When the etch step COF2(g) → COF (on 2 Si) + F (on 1 Si) (COF2 breaking its C-F bond) on bare Si(100), with buckled dimers (p(2×2)) (1.18 nm² cell) is calculated with rev-vdW-DF2//r2SCAN+rVV10 (remark: not checked against measurements), the energy of adsorption before the reaction step (negative if bound) is -1.44 eV and the energy of the product relative to the separated reactants is -2.90 eV. We ran rev-vdW-DF2//r2SCAN+rVV10 on the etch step F2(g) → 2 F (near the surface, with no covalent bond to it), with none of the surface's bonds parted, where F isn't free, but shares its unpaired electron with O, 2.0 Å away (the first reaction of F2 near the Si-O back bond of (*O)SiF3; once the site has reacted with 2 HF) on (101) surface of α-cristobalite SiO₂ with 4.9 F/nm² (1.63 nm² supercell) (remark: not checked against measurements) and found that its energy of adsorption before the reaction step (negative if bound) is -0.10 eV.